{"formula": "L12 AlCu₃", "sg": "Pm3̄m, No. 221", "xc": "DFT (PBE)", "remark": "doubtful: it includes the strain energy of another functional's geometry", "energy of mixing from Al and Cu in the Fm-3m structure [meV/atom]": -177.8}
{"formula": "GeTiO3", "sg": "R-3", "case": "sheet, 2 layers", "xc": "MS2", "calculated band gap [eV]": 1.63}
{"formula": "In₅GaTe₃Se₃", "sg": "Cm, No. 8", "case": "isolated sheet, 1L nanosheet", "xc": "PBEsol+D3", "ionization potential [eV]": 5.62}
{"formula": "Ta₄BC", "sg": "P4/mcc, No. 124", "case": "W replacing Ta, substituted fraction x = 1/16", "xc": "DFT (PBE)", "remark": "doubtful: the cells may differ in a second way, such as a distortion that only some of them made, so their differences needn't come from the stated change", "density of states within about 0.4 eV of the Fermi level [states/eV per atom]": 0.435}
{"formula": "ordered Cd₀.₅Zn₀.₅Mo₀.₅W₀.₅O₄", "sg": "P2, No. 3", "xc": "DFT (LDA)", "volume [Å³/atom]": 11.3}
{"formula": "ferrous chloride", "sg": "P4₂/mnm, No. 136", "case": "(100) facet, film thickness 8.9 Å", "xc": "MACE-MPA-0 (machine-learned potential)", "remark": "not the ground state", "surface energy [J/m2]": -0.01}
{"formula": "ordered Hf₀.₅Zr₀.₅SeTe", "sg": "P2/m, No. 10", "case": "isolated sheet, 1L nanosheet", "xc": "revPBE", "density of states within about 0.2 eV of the Fermi level [states/eV per atom]": 0.185}
{"formula": "GeSiO4", "sg": "P21", "case": "N substituting for O (site 1 of 4), 1 in 16", "xc": "DFT (PBEsol)", "lattice constant a [Å]": 5.027, "lattice constant b [Å]": 5.025, "lattice constant c [Å]": 7.001, "mean distance from the doped site to its 2 nearest neighbours [Å]": 1.784, "change in volume per atom [%]": 0.348}
{"formula": "ordered Ge₀.₃Si₀.₇", "sg": "Imm2, No. 44", "xc": "DFT (PBE)", "remark": "doubtful: it includes the strain energy of another functional's geometry", "formation energy [eV/atom]": 0.02}
{"formula": "Cr₂Tl", "sg": "I4/mmm, No. 139", "case": "neutral Tl on the Cr site, 27-site supercell, μ_Tl at the Tl-rich limit", "xc": "DFT (PBEsol)", "formation energy [eV]": 3.41}
{"formula": "rammelsbergite (NiAs2)", "sg": "Pnnm", "case": "(010) surface, 11.5 Å film", "xc": "DFT (PBEsol)", "work function [eV]": 4.87}
{"formula": "Ta₂Mo₂CN₃", "sg": "P3m1, No. 156", "case": "neutral vacancy on the Mo sublattice (site 2 of 2), 32-atom supercell, elemental reference states", "xc": "DFT (PBEsol)", "formation energy [eV]": 1.28}
{"formula": "indium(I) iodide", "sg": "Cmcm, No. 63", "case": "isolated sheet, 3 ML", "xc": "HSE06@PBE", "electron affinity [eV]": 3.04}
{"formula": "CuTlSe2", "sg": "I-42d", "case": "(110) surface, 8.3 Å film", "xc": "PBE+D3(BJ)", "ionization potential [eV]": 4.88}
{"formula": "CuInTe2", "sg": "P-4m2", "case": "sheet, 1 layer", "xc": "hybrid DFT (HSE06)", "ionization potential [eV]": 5.17}
{"formula": "InGaAl2SiO8", "sg": "Cm", "xc": "SevenNet-0 (machine-learned potential)", "formation energy [eV/atom]": -2.36}
{"formula": "Al₃PAs₂", "sg": "Imm2, No. 44", "case": "(010) facet, film thickness 6.0 Å", "xc": "PW91", "electron affinity [eV]": 5.09}
{"formula": "CoAl2", "sg": "P2/m", "xc": "DFT (PBE)", "density of states within about 0.2 eV of the Fermi level [states/eV per atom]": 0.536}
{"formula": "CsCrS₂", "sg": "R3̄m, No. 166", "case": "(112̄0) facet, film thickness 7.3 Å", "xc": "SCAN", "ionization potential [eV]": 3.25}
{"formula": "α-tin monoxide", "case": "Sb replacing Sn, dopant: Sb, 12.5%", "xc": "DFT (LDA)", "density of states within about 0.4 eV of the Fermi level [states/eV per atom]": 0.112}
{"formula": "MoWS3Se", "sg": "P3m1", "case": "neutral Se-on-Mo antisite (next to 6 S), 36-atom cell, from the pure elements", "xc": "vdW-DF-cx", "remark": "doubtful: it includes the strain energy of another functional's geometry", "formation energy [eV]": 6.30}
{"formula": "Fe3PtPdNi", "sg": "Amm2", "case": "(010) surface, 5.5 Å film", "xc": "EAM (force field)", "surface energy [J/m2]": 2.03}
{"formula": "GaAl₂Sb₃", "sg": "P3m1, No. 156", "case": "neutral vacancy on the Sb sublattice (next to 1 Al and 3 Ga), 24-atom simulation cell", "xc": "PBEsol+D3(BJ)", "remark": "doubtful", "net spin moment of the cell [μB]": 0.328, "largest spin moment on one atom [μB]": 0.070}
{"formula": "ordered Sr₀.₅Ca₀.₅CdBr₄", "case": "isolated sheet", "xc": "DFT (PBE)", "energy of mixing from CaCdBr4 and SrCdBr4 as such sheets [meV/atom]": 0.636}